| crystal | system | method | remark | result |
|---|---|---|---|---|
| V_O in a-InGaZnO4 | 168-atom sample no. 7, Fermi level at the conduction band minimum, against ½O2 | r2SCAN | a learned potential made the glass; not checked against measurements; corrected for the glass's own relaxation | formation energy of the most stable site plus percolation barrier for migration, charge +2 3.08 eV |
| H_i in a-In-Ga-Zn-O (In:Ga:Zn = 10:1:1) | 177-atom sample no. 6, Fermi level at the conduction band minimum, against ½H2 | HISS | a learned potential made the glass; the activation energy is too high, to judge by measurements | formation energy of the most stable site plus percolation barrier for migration, charge +1 0.28 eV |
| H_i in a-In-Ga-Zn-O (In:Ga:Zn = 2:1:2) | 161-atom sample no. 2, Fermi level at the conduction band minimum, against ½H2 | r2SCAN | a learned potential made the glass; the activation energy is too high, to judge by measurements | formation energy of the most stable site plus percolation barrier for migration, charge +1 0.01 eV |
| O-vacancy defect in an a-In-Zn-O film composition of In:Zn = 1:5 (atomic) | 150-atom sample no. 1, Fermi level at the conduction band minimum, against ½O2 | HISS | a learned potential made the glass; not checked against measurements; the highest saddle's energy is only estimated; corrected for the glass's own relaxation | formation energy of the most stable site plus percolation barrier for migration, charge +2 4.02 eV |
| H interstitial in amorphous In-Ga-O (In:Ga = 3:1) | 180-atom sample no. 7, Fermi level at the conduction band minimum, against ½H2 | HISS | a learned potential made the glass; the activation energy is too high, to judge by measurements; the highest saddle's energy is only estimated | formation energy of the most stable site plus percolation barrier for migration, charge +1 0.33 eV |
| an O vacancy in amorphous In-Ga oxide (In:Ga = 1:2) | 180-atom sample no. 3, Fermi level at the conduction band minimum, against ½O2 | r2SCAN | a learned potential made the glass; not checked against measurements | formation energy of the most stable site plus percolation barrier for migration, charge +2 3.37 eV |
| an O vacancy in amorphous In2O3 | 180-atom sample no. 4, Fermi level at the conduction band minimum, against ½O2 | r2SCAN | a learned potential made the glass; not checked against measurements | formation energy of the most stable site plus percolation barrier for migration, charge +2 1.99 eV |
| O-vacancy defect in an a-In-Zn-O film composition of In:Zn = 1:1 (atomic) | 162-atom sample no. 4, Fermi level at the conduction band minimum, against ½O2 | HISS | a learned potential made the glass; not checked against measurements; the highest saddle's energy is only estimated | formation energy of the most stable site plus percolation barrier for migration, charge +2 3.84 eV |
| oxygen vacancy in 3:2:1 amorphous In-Ga-Zn oxide (In:Ga:Zn cation ratio) | 174-atom sample no. 8, Fermi level at the conduction band minimum, against ½O2 | HSE06 (relaxed in HSE06) | a learned potential made the glass; not checked against measurements | formation energy of the most stable site plus percolation barrier for migration, charge +2 3.52 eV |
| O-vacancy defect in an a-Ga-Zn-O film composition of Ga:Zn = 1:1 (atomic) | 162-atom sample no. 5, Fermi level at the conduction band minimum, against ½O2 | HISS | a learned potential made the glass; not checked against measurements; the highest saddle's energy is only estimated; a lower path may be missing | formation energy of the most stable site plus percolation barrier for migration, charge +2 6.15 eV |
| interstitial H in amorphous Ga-Zn oxide (Ga:Zn = 5:1) | 174-atom sample no. 3, Fermi level at the conduction band minimum, against ½H2 | r2SCAN | a learned potential made the glass; the activation energy is too high, to judge by measurements | formation energy of the most stable site plus percolation barrier for migration, charge +1 0.84 eV |
| oxygen vacancy in 2:1:3 amorphous In-Ga-Zn oxide (In:Ga:Zn cation ratio) | 162-atom sample no. 4, Fermi level at the conduction band minimum, against ½O2 | r2SCAN | a learned potential made the glass; not checked against measurements; corrected for the glass's own relaxation | formation energy of the most stable site plus percolation barrier for migration, charge +2 2.91 eV |
| oxygen vacancy in 1:3:6 amorphous In-Ga-Zn oxide (In:Ga:Zn cation ratio) | 154-atom sample no. 5, Fermi level at the conduction band minimum, against ½O2 | HSE06 (relaxed in HSE06) | a learned potential made the glass; not checked against measurements | formation energy of the most stable site plus percolation barrier for migration, charge +2 4.14 eV |
| H_i in a-In-Ga-Zn-O (In:Ga:Zn = 1:3:2) | 168-atom sample no. 5, Fermi level at the conduction band minimum, against ½H2 | HSE06 | a learned potential made the glass; the activation energy is too high, to judge by measurements | formation energy of the most stable site plus percolation barrier for migration, charge +1 0.66 eV |
| H_i in a-In-Ga-Zn-O (In:Ga:Zn = 5:1:3) | 168-atom sample no. 5, Fermi level at the conduction band minimum, against ½H2 | HSE06 (relaxed in HSE06) | a learned potential made the glass; the activation energy is too high, to judge by measurements | formation energy of the most stable site plus percolation barrier for migration, charge +1 0.02 eV |
| H_i in a-In-Ga-Zn-O (In:Ga:Zn = 1:1:4) | 156-atom sample no. 1, Fermi level at the conduction band minimum, against ½H2 | HSE06 | a learned potential made the glass; the activation energy is too high, to judge by measurements | formation energy of the most stable site plus percolation barrier for migration, charge +1 0.31 eV |
| O-vacancy defect in an a-In-Zn-O film composition of In:Zn = 1:2 (atomic) | 156-atom sample no. 3, Fermi level at the conduction band minimum, against ½O2 | HSE06 | a learned potential made the glass; not checked against measurements | formation energy of the most stable site plus percolation barrier for migration, charge +2 2.72 eV |
| H interstitial in amorphous In-Sn-O (In:Sn = 9:1) | 153-atom sample no. 5, Fermi level at the conduction band minimum, against ½H2 | HSE06 | a learned potential made the glass; the activation energy is too high, to judge by measurements | formation energy of the most stable site plus percolation barrier for migration, charge +1 -0.39 eV |
| O-vacancy defect in an a-In-Zn-O film composition of In:Zn = 2:1 (atomic) | mean over samples, Fermi level at the conduction band minimum, against ½O2 | HISS | a learned potential made the glass; not checked against measurements | formation energy of the most stable site plus percolation barrier for migration, charge +2 3.43 eV |
| oxygen vacancy in 1:2:1 amorphous In-Ga-Zn oxide (In:Ga:Zn cation ratio) | 171-atom sample no. 1, Fermi level at the conduction band minimum, against ½O2 | HSE06 (relaxed in HSE06) | a learned potential made the glass; not checked against measurements | formation energy of the most stable site plus percolation barrier for migration, charge +2 4.02 eV |
| H_i in a-In-Ga-Zn-O (In:Ga:Zn = 4:1:1) | 174-atom sample no. 1, Fermi level at the conduction band minimum, against ½H2 | r2SCAN | a learned potential made the glass; the activation energy is too high, to judge by measurements | formation energy of the most stable site plus percolation barrier for migration, charge +1 -0.20 eV |
| H_i in a-In-Ga-Zn-O (In:Ga:Zn = 1:1:2) | 162-atom sample no. 5, Fermi level at the conduction band minimum, against ½H2 | DD-PBE0 | a learned potential made the glass; the activation energy is too high, to judge by measurements | formation energy of the most stable site plus percolation barrier for migration, charge +1 0.70 eV |
| oxygen vacancy in 1:4:1 amorphous In-Ga-Zn oxide (In:Ga:Zn cation ratio) | 174-atom sample no. 5, Fermi level at the conduction band minimum, against ½O2 | HISS | a learned potential made the glass; not checked against measurements; the highest saddle's energy is only estimated | formation energy of the most stable site plus percolation barrier for migration, charge +2 5.19 eV |
| H_i in a-In-Ga-Zn-O (In:Ga:Zn = 5:1:6) | 162-atom sample no. 1, Fermi level at the conduction band minimum, against ½H2 | r2SCAN | a learned potential made the glass; the activation energy is too high, to judge by measurements | formation energy of the most stable site plus percolation barrier for migration, charge +1 -0.25 eV |